{"formula": "a-HfO2 functionalized with OH at 6.7 groups/nm²", "case": "surface Hf atom (bonded to 6 O, and to Cl of the adsorbate; 3.0 Å below the adsorbate-free surface's top heavy atom) beside intact adsorbed AlMeCl2, surface coverage 0.84 nm⁻²", "xc": "HSE06 ΔSCF on r2SCAN+rVV10 geometries", "remark": "its lab check passed, but had no case like this; one small patch, and a learned potential made the glass; partly dissociated, with a bond stretched by over 18%; its calibration, in a metal, may not carry over; less sure for a transition metal in a compound", "E_B(Hf 4f7/2) (adsorbate-free surface E_vac = 0, calibrated to one experimental line) [eV]": 21.02}